Relaxed structures from a DFT study of one impact of a neutral 50 eV Ar atom on bare MgO(100); incident along the normal, on a line that passes 0.62 Å from O at the top and 1.48 Å from Mg at the top

They can include metastable forms, forms that only their symmetry keeps from distorting, and reference structures, such as a clean host or a free molecule. Many lattices were held, and may come from another functional. Learned potentials proposed many of the starting structures, and made any amorphous part.

A slab after an impact (95 Mg and 96 O atoms), relaxed in r2SCAN with the first 32 atoms held:
191
Lattice="11.8655 0 0 0 11.8655 0 0 0 24.5" pbc="T T F"
O 1.464 1.476 2
O 4.431 1.476 2
O 7.397 1.476 2
O 10.364 1.476 2
Mg 2.948 2.96 2.04
Mg 5.915 2.96 2.04
Mg 8.881 2.96 2.04
Mg 11.847 2.96 2.04
O 1.464 4.442 2
O 4.431 4.442 2
O 7.397 4.442 2
O 10.364 4.442 2
Mg 2.948 5.926 2.04
Mg 5.915 5.926 2.04
Mg 8.881 5.926 2.04
Mg 11.847 5.926 2.04
O 1.464 7.408 2
O 4.431 7.408 2
O 7.397 7.408 2
O 10.364 7.408 2
Mg 2.948 8.892 2.04
Mg 5.915 8.892 2.04
Mg 8.881 8.892 2.04
Mg 11.847 8.892 2.04
O 1.464 10.375 2
O 4.431 10.375 2
O 7.397 10.375 2
O 10.364 10.375 2
Mg 2.948 11.859 2.04
Mg 5.915 11.859 2.04
Mg 8.881 11.859 2.04
Mg 11.847 11.859 2.04
O 0.009 0.013 4.121
O 2.973 0.007 4.118
O 8.907 -0.001 4.116
Mg 7.383 1.45 4.094
Mg 1.501 1.507 4.11
Mg 4.45 1.485 4.109
Mg 10.404 1.493 4.102
O 0.011 2.984 4.119
O 2.973 2.977 4.117
O 5.927 2.963 4.108
O 8.911 2.972 4.092
Mg 1.504 4.471 4.11
Mg 4.454 4.45 4.11
Mg 7.413 4.453 4.106
Mg 10.418 4.487 4.091
O 2.975 5.946 4.118
O 5.93 5.945 4.111
O 8.915 5.944 4.116
O 0.016 5.953 4.119
Mg 1.5 7.44 4.108
Mg 4.453 7.417 4.107
Mg 7.419 7.416 4.108
Mg 10.397 7.439 4.109
O 0.011 8.915 4.12
O 2.975 8.909 4.12
O 5.938 8.897 4.121
O 8.907 8.905 4.121
Mg 1.495 10.408 4.107
Mg 4.451 10.381 4.107
Mg 7.418 10.38 4.11
Mg 10.385 10.388 4.11
O 5.919 11.845 4.106
Mg 8.924 2.992 6.083
Mg 0.044 0.043 6.231
Mg 3.006 0.039 6.232
Mg 8.926 0.04 6.235
O 7.382 1.442 6.154
O 1.526 1.519 6.228
O 4.466 1.489 6.229
O 10.416 1.527 6.24
Mg 0.044 3.01 6.235
Mg 3.009 3.006 6.231
Mg 5.972 2.966 6.24
O 1.528 4.497 6.229
O 4.476 4.471 6.234
O 7.411 4.502 6.167
O 10.424 4.485 6.244
Mg 0.048 5.979 6.228
Mg 3.01 5.972 6.23
Mg 5.97 5.959 6.222
Mg 8.938 5.964 6.231
O 4.487 7.437 6.238
O 7.458 7.439 6.242
O 1.532 7.457 6.238
O 10.43 7.457 6.235
Mg 0.045 8.943 6.231
Mg 3.009 8.939 6.229
Mg 5.976 8.902 6.237
Mg 8.942 8.938 6.229
O 1.527 10.418 6.236
O 4.485 10.385 6.241
O 7.446 10.38 6.243
O 10.42 10.42 6.24
Mg 5.94 11.862 6.209
O 8.445 2.889 7.936
O 5.954 5.945 8.349
O 0.048 0.024 8.363
O 3.003 0.003 8.374
O 8.921 0.024 8.38
Mg 7.325 1.392 8.399
Mg 1.534 1.53 8.373
Mg 4.472 1.473 8.384
Mg 10.481 1.482 8.4
O 5.885 2.948 8.373
O 0.124 3.009 8.368
O 3.007 2.982 8.387
Mg 4.49 4.407 8.364
Mg 1.538 4.491 8.373
Mg 7.404 4.492 8.369
Mg 10.528 4.592 8.38
O 3.021 5.943 8.386
O 8.95 5.948 8.36
O 0.076 5.992 8.379
Mg 4.494 7.405 8.356
Mg 7.48 7.399 8.363
Mg 1.532 7.457 8.371
Mg 10.433 7.464 8.375
O 0.05 8.933 8.37
O 3.014 8.902 8.385
O 5.974 8.872 8.388
O 8.934 8.908 8.381
Mg 7.461 10.348 8.372
Mg 1.53 10.427 8.37
Mg 4.494 10.352 8.372
Mg 10.43 10.426 8.373
O 5.94 11.824 8.385
O 9.452 3.081 8.933
O 7.434 4.479 10.402
Mg 6.014 5.894 10.371
Mg 0.048 0.04 10.517
Mg 3.01 0 10.503
Mg 8.95 0.051 10.521
O 4.478 1.444 10.51
O 1.536 1.483 10.507
O 7.448 1.496 10.544
Mg 3 2.926 10.515
Mg 0.012 2.995 10.544
Mg 3.023 5.894 10.517
O 4.539 7.362 10.547
O 10.462 7.473 10.51
Mg 0.047 8.943 10.513
Mg 2.998 8.912 10.488
Mg 5.988 8.856 10.514
Mg 8.967 8.941 10.512
O 4.507 10.327 10.537
O 1.541 10.398 10.487
O 7.456 10.358 10.52
O 10.443 10.413 10.492
Mg 5.981 11.862 10.545
O 10.484 1.441 10.582
Mg 5.995 2.997 10.615
O 1.557 4.473 10.551
O 4.526 4.463 10.582
Mg 8.947 5.889 10.621
Mg 0.052 5.975 10.613
O 1.573 7.429 10.55
O 7.455 7.377 10.571
O 10.488 4.534 10.658
Mg 8.873 3.025 10.812
Mg 4.456 1.388 12.625
Mg 1.486 1.482 12.626
Mg 4.391 4.202 12.649
Mg 1.45 4.401 12.648
Mg 1.538 7.459 12.647
Mg 7.715 7.536 12.624
Mg 10.521 7.472 12.643
Mg 4.381 7.558 12.569
Mg 1.527 10.427 12.572
Mg 4.486 10.387 12.624
Mg 7.508 10.446 12.62
Mg 10.437 10.43 12.632
O 2.996 11.841 12.649
Mg 10.441 1.449 12.651
Mg 7.463 1.615 12.748
O 5.804 2.836 12.685
O 2.925 2.915 12.655
O 0.049 2.961 12.682
Mg 10.316 4.452 12.739
O 3.254 5.919 12.744
O 0.163 5.979 12.721
O 9.076 6.122 12.694
O 6.009 8.699 12.699
O 0.079 8.937 12.651
O 2.994 8.934 12.651
O 9.001 9.003 12.652
O 5.957 11.775 12.671
O 0.06 11.856 12.669
O 8.937 11.862 12.665
O 9.062 2.848 12.781
